Computed values

CHOH* on PhEt-covered Ru(10-15) (1.8 PhEt nm⁻²), 1.69 nm² cell, PhEt: ethylbenzene; RPBE//rev-vdW-DF2 (remark: the same calculation in rev-vdW-DF2 missed its lab check on clean surfaces; the clean surface's cell may differ in width); adsorption energy relative to that on the clean surface (positive = destabilized) 0.20 eV
CH3CH2OH adsorbed on the Rh(111) surface with 1.9 preadsorbed EtCp ligands per nm², supercell area of 1.57 nm²; RPBE//rev-vdW-DF2 (remark: the same calculation in rev-vdW-DF2 missed its lab check on clean surfaces; the clean surface's cell may differ in width; it binds differently on the clean surface); adsorption energy relative to that on the clean surface (positive = destabilized) 0.05 eV